Calculated properties

1. KNi₂F₅ (Imma): DFT-r2SCAN net magnetization 0.50 μB per atom
2. PtPdSi2 (Pmc21): DFT-PBEsol volume 14.7 Å3/atom
3. ScAlO₃ (R3c): DFT-PBEsol lowest ω_opt(Γ) (< 0 if imaginary) 236.0 cm-1
4. WVS₂Se₂ (P3m1): PBE+rVV10L net magnetization 0.14 μB per atom
5. TiGeO₄ (F4̄3m), at 1.5 GPa: DFT-PBEsol lowest ω_opt(Γ) (< 0 if imaginary) -88.75 cm-1
6. RuPtCu2Al8 (C222): TPSS (remark: doubtful: it includes the strain energy of another functional's geometry) ΔE_f -0.35 eV/atom
7. CsPbI₃ (P4/mbm), (001) in-plane biaxial strain of -1.5%: B3LYP calculated lowest direct band-gap energy E_dir 2.341 eV
8. CoNi₃Si₄ (Pm), (010) plane strained biaxially by +4.5%, remaining dimensions unchanged: DFT-PBE ⟨d_NN⟩ 2.341 Å, minimum first-shell distance around Ni 2.337 Å, longest center-to-vertex distance in the Ni coordination polyhedron 2.837 Å
9. NbW2MoS8 (P-6m2): DFT (LDA) (remark: doubtful) mean density of states in a window of roughly ±0.4 eV centred on E_F 0.183 states/eV per atom
10. AgGaTe2 (I-42d): DFT-PBEsol lowest ω_opt(Γ) (< 0 if imaginary) 31.15 cm-1
11. Mg₄CuSe₅ (I4/mmm): SevenNet-0 (machine-learned potential) volume 20.4 Å3/atom
12. GaTaO4 (Cmc21), at 5 GPa: PET-OMat-S (machine-learned potential) volume 12.5 Å3/atom